According to DFT (r2SCAN), P on Si's site near the interface of SiO2 on Si(001) (model 3) (1.5 Å into the amorphous SiO2 from interface 2, at a site bonded to 4 O, Fermi level at the VBM of Si, against black P and Si) (remark: one site in one model; not checked against measurements) has a formation energy (charge +1) of 3.26 eV.